Within r²SCAN, the neutral zinc vacancy (site 1 of 4) in YPd$_4$Zn$_8$ (C2/m, no. 12) (26-atom cell, from the pure elements) is found to have a formation energy E$_f$ of 0.89 eV. A neutral Si vacancy (site 2 of 4) in Ge3Si4 (I-4m2) (28-atom cell, Ge-rich) was studied in DFT-LDA (remark: doubtful: it includes the strain energy of another functional's geometry), where its formation energy E$_f$ equals 3.44 eV. A neutral Al-on-Mo antisite in Mo2Al (P-3m1) (27-atom cell, Al-rich) was studied in GGA-PBEsol, where its formation energy E$_f$ equals -0.19 eV. A neutral antimony antisite on the phosphorus site in InAlPSb (P3m1, no. 156) (36-atom cell, from the pure elements) was studied in GGA-PBEsol, where its formation energy E$_f$ equals 0.23 eV. Within HSE, a neutral O vacancy (site 1 of 2) in Ti2VO6 (P42/mnm) (36-atom cell, from the pure elements) (remark: doubtful: it includes the strain energy of another functional's geometry) is found to have a formation energy E$_f$ of 3.09 eV. A neutral germanium antisite on the vanadium site (site 1 of 4) in V$_6$WGe (Amm2, no. 38) (32-atom cell, from the pure elements) was studied in PET-MAD-S 1.6 (machine-learned potential), where its formation energy E$_f$ equals -0.65 eV. Within GGA-PBEsol, a neutral niobium antisite on the titanium site in Ti$_2$NbPd (P4/mmm, no. 123) (32-atom cell, from the pure elements) is found to have a formation energy E$_f$ of 0.37 eV. Within GGA-PBEsol, a neutral gallium antisite on the antimony site (4-fold site) in Ba$_2$Pd$_4$GaSb$_3$ (P-4m2, no. 115) (30-atom cell, from the pure elements) is found to have a formation energy E$_f$ of 0.42 eV. Within DFT-LDA, the neutral sulfur vacancy in CaLaCuSSe$_2$ (Cmcm, no. 63) (36-atom cell, from the pure elements) (remark: doubtful: it includes the strain energy of another functional's geometry) is found to have a formation energy E$_f$ of 4.61 eV. Within HSE, the neutral zinc vacancy (next to 4 Al and 8 Zn) in Zn$_7$Al (C2/m, no. 12) (32-atom cell, Al-rich) (remark: doubtful: it includes the strain energy of another functional's geometry) is found to have a formation energy E$_f$ of 0.26 eV. A neutral Al-on-Ga antisite (site 3 of 6) in Ga3AlAs4 (P3m1) (48-atom cell, from the pure elements) was studied in GGA-PBEsol, where its formation energy E$_f$ equals -0.26 eV. The neutral ruthenium vacancy (14-fold site) in Ru$_3$PtGa$_4$ (R-3m, no. 166) (32-atom cell, from the pure elements) was studied in HSE (remark: doubtful: it includes the strain energy of another functional's geometry), where its formation energy E$_f$ equals 1.25 eV.